Computed values

Ni impurity in the Σ = 7 (0001) twist grain boundary of hcp ruthenium, dopant on Ru site, 2.26 dopant atoms/nm² by PBEsol + Landauer transport (remark: the same calculation in r2SCAN missed its lab check on pure metals' clean boundaries; the solute changed the boundary's structure; may not be converged) → specific resistance added to the clean boundary's 0.009 fΩ m², specific resistance 0.634 fΩ m², mean electron reflection probability 51.5 %, Landauer conductance per area 0.8126 ×10¹⁵ S/m²
tetragonal (P42/nmc) HfO2 with S on 3.12% of the anion sites, stress-free, Hf32O62S2 cell by HSE06 hybrid DFT (remark: not checked against measurements; the tetragonal cell is distorted, and is tetragonal only on average) → theoretical band gap (counting any defect levels) 4.94 eV